## ordered Sc0.75Ga0.25N (I4/mmm), (100) slab, 9.0 Å thick
PBE results
surface energy per unit area: 0.99 J m-2

## Zr5Al2C3 (C2/m), N substitutional on C (NC) (site 2 of 2), 1/9 substitution
PBEsol results
lattice parameter a: 5.708 Å
unit cell dimension b: 3.296 Å
c-axis lattice parameter: 17.18 Å
avg. dopant–NN distance (6 neighbors): 2.265 Å
relative change in mean atomic volume: -0.790 %

## PbCl2-type BaI2, (001) slab, 21.7 Å thick
HSE06@PBE results
computed band gap Eg: 4.44 eV

## Si4Ge3C (Cm)
PET-MAD-S 1.6 (machine-learned potential) results
SiGe–SiC mixing energy (P63mc endmembers as reference): 307.7 meV atom⁻¹

## ScAlO3 (R3c), (11-20) slab, 7.7 Å thick
PBE results
surface energy per unit area: 1.41 J m-2

## B2 RuAl (Pm-3m), Cd substitutional on Al (CdAl), 1/16 substitution
r2SCAN results
electronic density of states near the Fermi level (within about 0.4 eV): 0.779 states/eV per atom

## ordered ZnSe0.25S0.75 (P-43m)
PBE results
ε∞ (isotropic average): 6.251
n∞ (orientational average): 2.500
birefringence Δn (ne − no): 0.000

## CsPbBrCl2 perovskite (P4/mmm)
PBE results
ΔEf: -1.51 eV per atom

## SnGe15 (P3m1), As substituting for Ge (site 5 of 15), 1 in 45
PBE results
remark: doubtful: it includes the strain energy of another functional's geometry
substitution energy E_sub: 0.35 eV

## HfZrWN3 (Imm2), (010) slab, 4.5 Å thick
PBE results
surface energy per unit area: 1.12 J m-2

## InGaS2 (R3m)
PBE+D3(BJ) results
lowest Γ-point phonon frequency excluding acoustic modes (imaginary reported as negative): 56.51 1/cm

## MnSn2 (I4/mcm)
PBEsol results
lattice parameter a: 6.495 Å
c-axis lattice parameter: 5.317 Å
ρ: 8.658 g cm⁻³
⟨dNN⟩: 2.731 Å
closest atom–atom distance: 2.659 Å
experiment: a = 6.66 Å (tI12)

## TaNbWP3 (Amm2)
PBE results
remark: doubtful: it includes the strain energy of another functional's geometry
ΔEf: -0.82 eV per atom

## Bi2STe2, two-dimensional crystal
PBEsol results
lattice parameter a: 4.217 Å
⟨dNN⟩: 2.996 Å
out-of-plane distance between the outermost atoms: 7.006 Å
mean nearest-neighbour (NN) distance of sulfur for a coordination number of 6: 2.981 Å

## TaMoS2Se2 (P-6m2), neutral Ta on the Se site (TaSe), -3% biaxial strain in the (0001) plane of the ordered structure, 24-atom supercell, referenced to the pure elements
MACE-MPA-0 (machine-learned potential) results
remark: doubtful: it includes the strain energy of another functional's geometry
defect formation enthalpy ΔHf: 2.55 eV

## rock-salt SnSe (Fm-3m)
PBE results
remark: doubtful
G_VRH: 28.38 GPa
polycrystalline Young's modulus (Hill): 71.64 GPa
c11: 122.8 GPa
c12: 13.90 GPa
c44: 17.77 GPa
ν (Hill average): 0.262
experiment: SnSe (Pnma): Poisson's ratio 0.37 (ultrasonic pulse echo); SnSe (α, Pnma): shear modulus 16 GPa, Young's modulus 39 GPa

## Mo2WC3 (R32)
PBE results
atomic volume: 10.4 Å^3/atom

## NbMoCN (P3m1), P substituting for C, 1 in 9
PBEsol results
electronic density of states near the Fermi level (within about 0.4 eV): 0.315 states/eV per atom

## Ta2O5 (Pmmn), (010) surface, 19.5 Å film
LDA results
remark: doubtful: it includes the strain energy of another functional's geometry
surface energy per unit area: 1.02 J m-2

## Hf4ZrTiN6 (C2/m)
WC results
ΔEf: -2.14 eV per atom

## Sn5SiGe6 (P3m1), Sb substitutional on Sn (SbSn) (site 4 of 5), 6.67% Sb substitution
PBEsol results
remark: doubtful
c-axis lattice parameter: 20.81 Å

## MnAl2O4 spinel (Fd-3m), Fe substituting for Mn, 1 in 8
r2SCAN results
net magnetic moment of the simulation cell (spin only): 1 μB
maximum site-projected spin moment: 3.946 μB

## Sc2CSe (P3m1), (11-20) slab, 3.8 Å thick
PBE results
ionization energy: 4.72 eV

## CaCdSbI (Pmm2)
PBE results
frequency of the highest optical mode at Γ in the computed cell: 193.9 1/cm